DFT results

Compound, Space group, System, Functional, Minimum Rh–Si interatomic distance in charge state +1 [Å], "off-center distance of the Rh dopant, charge state +1 [Å]", Minimum Rh–Si interatomic distance in charge state 0 [Å], "off-center distance of the Rh dopant, charge state 0 [Å]", Minimum Rh–Si interatomic distance in charge state -1 [Å], "off-center distance of the Rh dopant, charge state -1 [Å]"
GeSi3, P-4m2, "Rh on Ge's site, an ordered alloy", DD-RSH-CAM, 2.30, 0.06, 2.29, 0.07, 2.28, 0.08